BaYCu$_2$O$_5$ (P4/mmm), neutral O vacancy defect (site 2 of 2), 36-atom supercell, referenced to the pure elements; r²SCAN (remark: doubtful: it includes the strain energy of another functional's geometry); defect formation energy 0.86 eV
HfSTe, neutral Te vacancy defect in a sheet, supercell of 36 atoms at an in-plane biaxial strain of +2%, chemical potentials of the pure elements; PBE; defect formation energy 2.20 eV
ordered Ga$_{0.5}$Al$_{0.5}$N (R$\bar{3}$m), neutral Al vacancy defect, 32-atom supercell, referenced to the pure elements; SevenNet-l3i5 (machine-learned potential); defect formation energy 6.54 eV
HfSn$_2$S$_5$Se (P3m1), neutral antisite S on the Se sublattice, 36-atom supercell, referenced to the pure elements; MACE-MPA-0+D3(BJ) (machine-learned potential); defect formation energy -0.27 eV
zinc-blende CdTe (F$\bar{4}$3m), neutral Cd vacancy defect, 32-atom simulation cell, Te-rich chemical potentials; PBE (remark: doubtful); defect formation energy 1.52 eV
CaAlAs (P3m1), neutral As vacancy defect, 27-atom supercell, referenced to the pure elements; PET-OMAD-S (machine-learned potential); defect formation energy 2.26 eV
TaSiC$_2$ (P6$_3$mc), neutral C self-interstitial, 32-atom supercell, referenced to the pure elements; PET-MAD-S 1.6 (machine-learned potential); defect formation energy 3.01 eV
diamond-cubic Ge (Fd-3m), neutral H interstitial, 32-atom cell, from the pure elements; PET-MAD-S 1.6 (machine-learned potential); defect formation energy 1.24 eV